TiMnIrGe [F-43m], neutral Ti vacancy, 32-atom cell / HSE06 hybrid DFT (remark: doubtful) / total spin magnetic moment of the cell: 4 μB / maximum local spin moment: 1.615 μB